Calculated properties

Task: estimate the SCAN result for cubic Cu2Si (Fm-3m).
Answer: E_form 0.06 eV/atom

Task: estimate the DFT-PBEsol result for rhombohedral SrCaNI (R3m).
Answer: E_form -1.29 eV/atom

Task: estimate the DFT-HSE06 result for tetragonal MoRu2Ni (P4/mmm).
Answer: E_form 0.02 eV/atom

Task: estimate the DFT-PBEsol result for triclinic CaAg2SiSeS3 (P1).
Answer: E_form -0.79 eV/atom